Simulation summary

With DFT-LDA, we obtain for Ag2 Al1 Ga1 S4 [I-4] an electron effective mass of 0.17 m_e.
Calculations on Ge4 Ni1 Pt3 Ti4 [R3m] with GGA-PBEsol yield an electron effective mass of 2.12 m_e.
Calculations on Ba1 Na1 Sb1 [P4/nmm] with GGA-PBEsol yield an electron effective mass of 0.25 m_e.
Calculations on As1 Ca4 Cl1 S2 [I4/mmm] with WC (remark: doubtful) yield an electron effective mass of 0.40 m_e.
Calculations on Hg1 I6 Rh1 Tl1 [P312] with r²SCAN-L yield an electron effective mass of 0.59 m_e.
With r²SCAN+D3(BJ), we obtain for Ge1 S2 Se6 Sn3 [P3m1] an electron effective mass of 0.48 m_e.
With DFT-LDA, we obtain for Bi1 I6 In1 K2 [R3] an electron effective mass of 0.30 m_e.
Calculations on Hg2 Pb1 S1 Se1 Te1 [P2_1] with WC yield an electron effective mass of 0.30 m_e.
With GGA-PBEsol, we obtain for Al4 Ga1 N3 O3 [Pmm2] an electron effective mass of 0.34 m_e.
Calculations on Ba2 Hf1 S2 Se2 [I4/mmm] with r²SCAN (remark: doubtful) yield an electron effective mass of 0.28 m_e.
With PBEsol+D3(BJ)+U, we obtain for Be2 Mg2 Se3 Te1 [R3m] an electron effective mass of 0.37 m_e.
With rMGGAC, we obtain for As1 K2 Mg2 P1 [P2_1/m] (2/2 superlattice) an electron effective mass of 0.27 m_e.
With WC, we obtain for K2CdSiTe4 [I-42m] an electron effective mass of 0.32 m_e.
Calculations on CsKCaBrI3 [Imm2] with r²SCAN yield an electron effective mass of 0.36 m_e.
Calculations on Br4 Cd1 K2 [C2/m] with vdW-DF2 yield an electron effective mass of 0.35 m_e.
Calculations on Cs1 Li1 Se2 Zn1 [I-4m2] with GGA-PBEsol yield an electron effective mass of 0.19 m_e.
Calculations on Hg4 Mg1 S5 [R3m] with r²SCAN (remark: doubtful: the gap is so narrow that the bands may be inverted) yield an electron effective mass of 0.04 m_e.
Calculations on Ba2 Br1 Cl1 O2 Zn1 [Cm] with HISS+SOC yield an electron effective mass of 0.42 m_e.
Calculations on Cs2SrPb2Se2S2 [C2/m] with GGA-PBEsol (remark: doubtful) yield an electron effective mass of 0.36 m_e.
Calculations on Ag3 O6 Sc1 Y2 [C2/m] with r²SCAN+D3(BJ) yield an electron effective mass of 0.61 m_e.
With r²SCAN, we obtain for Cd2 Hg1 S1 Se1 Te1 [C2] an electron effective mass of 0.06 m_e.
With GGA-PBEsol, we obtain for Sr2Ga2Al2TeS7 [Cm] an electron effective mass of 0.38 m_e.
With PBEsol+U, we obtain for B1 Ba1 Ca1 F1 O3 [P-6] an electron effective mass of 0.51 m_e.
With HSE, we obtain for Al1 As3 Ga4 P2 [R3m] (remark: doubtful) an electron effective mass of 0.12 m_e.
Calculations on C3 F1 La2 Na1 O9 [P-6m2] with r²SCAN+D3(BJ) yield an electron effective mass of 2.64 m_e.
With MGGAC, we obtain for Be1 Cd1 Sb4 Sn2 [I-42m] an electron effective mass of 0.13 m_e.
Calculations on In1 N6 Sc2 Y3 [Cmmm] with GGA-PBEsol yield an electron effective mass of 0.23 m_e.
With vdW-DF, we obtain for Ag2 Cs2 Se1 Te1 [P4mm] an electron effective mass of 0.18 m_e.
Calculations on Cs3Rb3ZnHg2Te3 [Imm2] with DFT-LDA (remark: doubtful) yield an electron effective mass of 0.33 m_e.
With SOGGA, we obtain for Ba1 N2 Zr1 [I-42d] an electron effective mass of 0.40 m_e.
With r²SCAN, we obtain for La2 Lu1 O6 Y1 [P-6m2] an electron effective mass of 0.54 m_e.
With OFR2, we obtain for TiAuAl [F-43m] an electron effective mass of 0.72 m_e.